DFT results

## Hf5In3 in #123, (110)-oriented surface, 4.3 Å film
r2SCAN+D3(BJ) results
remark: doubtful
density of electronic states g(E) within roughly 0.2 eV on either side of the Fermi level: 1.135 states/eV per atom

## W2Te3S in #8
HSE06 results
computed E_gap: 1.1 eV